First-principles data

near-interface Ge dangling bond with three Ge back-bonds at GeO2/Ge(110), 0.9 Å on the germanium side of interface no. 1
functional: hybrid DFT (HSE06)
remark: one site in one model; shallow levels aren't counted
q(E_F = E_VBM), Ge: 0.00 e
q at E_F = E_CBM of Ge: -1 e